Computed values

Q: What does r²SCAN+rVV10 give for a C atom (bonded to 3 H and N; one of 8 alike) of intact adsorbed Sn(NMe2)4 on bare GaN (10-10) substrate (coverage 1.01 per nm²)?
A: The minimum C–H bond length is 1.09 Å, the longest C–H bond is 1.10 Å, the r(C-N) is 1.44 Å and the vertical position with respect to the top non-H surface atom prior to adsorption is 4.4 Å.

Task: estimate the r²SCAN+rVV10 result for a C atom (in C4H13HfN2O; bonded to 3 H and N; one of 4 alike) of the adsorbed product of the step O-Hf(NMe2)3* + H2O → O-Hf(NMe2)2(OH)* + HNMe2 (earlier: Hf(NMe2)4 binds at O-H and loses NMe2 as HNMe2) on a-InGaZnO4 functionalized with OH at 6.9 groups/nm² (coverage 0.86 per nm²) (remark: one small patch, and a learned potential made the glass; the surface is metastable, as it has a lower form; the product may have lower forms).
Answer: minimum C–H bond length 1.09 Å, longest C–H bond 1.10 Å, r(C-N) 1.45 Å and vertical position with respect to the top non-H surface atom prior to adsorption 2.8 Å

Task: estimate the r²SCAN+rVV10 result for a C atom (in C2H8NSi; bonded to 3 H and N; one of 2 alike) of reacted SiH3(NMe2) (split into C2H8NSi (on O) and H (on Si)) on dried amorphous SiO2, with strained, exposed Si and 1.4 free OH per nm² (coverage 0.69 per nm²) (remark: one small patch, and a learned potential made the glass; the surface is metastable, as it has a lower form; other products may be lower).
Answer: minimum C–H bond length 1.09 Å, longest C–H bond 1.10 Å, r(C-N) 1.45 Å and vertical position with respect to the top non-H surface atom prior to adsorption 1.1 Å

Task: estimate the r²SCAN+rVV10 result for a C atom (bonded to 3 H and N; one of 4 alike) of intact adsorbed SiH2(NMe2)2 on bare α-Al2O3(0001) (coverage 0.73 per nm²) (remark: partly dissociated, with a bond stretched by over 18%; a bond of the surface opens).
Answer: minimum C–H bond length 1.09 Å, longest C–H bond 1.10 Å, r(C-N) 1.47 Å and vertical position with respect to the top non-H surface atom prior to adsorption 3.0 Å

Q: What does r²SCAN+rVV10 give for a C atom (bonded to 3 H and N; one of 4 alike) of intact adsorbed Hf(NEtMe)4 on bare MgO(100) (coverage 0.71 per nm²)?
A: The minimum C–H bond length is 1.09 Å, the longest C–H bond is 1.10 Å, the r(C-N) is 1.46 Å and the vertical position with respect to the top non-H surface atom prior to adsorption is 3.0 Å.

Q: What does r²SCAN+rVV10 give for a C atom (bonded to 3 H and N; one of 8 alike) of intact adsorbed Hf(NMe2)4 on bare AlN(10-10) (coverage 0.59 per nm²) (remark: partly dissociated, with a bond stretched by over 18%)?
A: The minimum C–H bond length is 1.09 Å, the longest C–H bond is 1.10 Å, the r(C-N) is 1.44 Å and the vertical position with respect to the top non-H surface atom prior to adsorption is 5.0 Å.

Task: estimate the r²SCAN+rVV10 result for a C atom (in C4H12HfN2; bonded to 3 H and N; one of 4 alike) of the adsorbed product of the step O-H* + O-Hf(NMe2)3* → (O)2Hf(NMe2)2* + HNMe2 (earlier: Hf(NMe2)4 binds at O-H and loses NMe2 as HNMe2) on a-Ta2O5 functionalized with OH at 4.7 groups/nm² (coverage 0.79 per nm²) (remark: one small patch, and a learned potential made the glass; the surface is metastable, as it has a lower form; the product may have lower forms).
Answer: minimum C–H bond length 1.09 Å, longest C–H bond 1.10 Å, r(C-N) 1.45 Å and vertical position with respect to the top non-H surface atom prior to adsorption 2.5 Å

Task: estimate the r²SCAN+rVV10 result for a C atom (bonded to 3 H and C; one of 12 alike) of intact adsorbed Hf(OtBu)4 on clean Mo(110) (coverage 0.65 per nm²).
Answer: minimum C–H bond length 1.09 Å, longest C–H bond 1.10 Å, d_C-C 1.52 Å and vertical position with respect to the top non-H surface atom prior to adsorption 3.4 Å

Q: What does r²SCAN+rVV10 give for a C atom (in C9H17N2Zr; bonded to 3 H and N; 1.7 Å above the adsorbate-free surface's top heavy atom; one of 3 alike) of the adsorbed product of the step ZrCp(NMe2)3 → Zr(C5H5)(NMe2)2* + NMe2* on clean monoclinic HfO2(-111) slab (coverage 0.76 per nm²) (remark: the product may have lower forms)?
A: The minimum C–H bond length is 1.09 Å, the longest C–H bond is 1.10 Å and the r(C-N) is 1.47 Å.

Task: estimate the r²SCAN+rVV10 result for a C atom (bonded to 3 H and C; 2.9 Å above the adsorbate-free surface's top heavy atom; one of 2 alike) of intact adsorbed SiH2(NEt2)2 on bare NiSi (010) substrate (Pnma axes, b < a, c) (coverage 0.44 per nm²) (remark: the thin slab distorts; the surface is metastable, as it has a lower form).
Answer: minimum C–H bond length 1.09 Å, longest C–H bond 1.10 Å and d_C-C 1.52 Å

Task: estimate the r²SCAN+rVV10 result for a C atom (in C2H5Ga; bonded to 3 H and C) of reacted GaEt3 (split into C2H5Ga (on N) and 2 × C2H5 (on Si)) on bare β-Si3N4(0001) (coverage 0.67 per nm²) (remark: the surface is metastable, as it has a lower form; other products may be lower).
Answer: minimum C–H bond length 1.09 Å, longest C–H bond 1.16 Å, d_C-C 1.51 Å and vertical position with respect to the top non-H surface atom prior to adsorption 1.9 Å

Task: estimate the r²SCAN+rVV10 result for a C atom (in C2H5O; bonded to 2 H, O and C) of the adsorbed product of the step OH* + EtOH → OEt* + H2O on hydroxylated bixbyite In2O3(111), with 3.4 bridging OH per nm² (coverage 0.56 per nm²) (remark: the product may have lower forms).
Answer: minimum C–H bond length 1.10 Å, longest C–H bond 1.11 Å, r(C-O) 1.40 Å, d_C-C 1.52 Å and vertical position with respect to the top non-H surface atom prior to adsorption 1.1 Å

Q: What does r²SCAN+rVV10 give for a C atom (bonded to 3 H and In; one of 3 alike) of intact adsorbed InMe3 on bare anatase TiO2(101) (coverage 0.86 per nm²)?
A: The minimum C–H bond length is 1.09 Å, the longest C–H bond is 1.10 Å, the r(C-In) is 2.19 Å and the vertical position with respect to the top non-H surface atom prior to adsorption is 1.9 Å.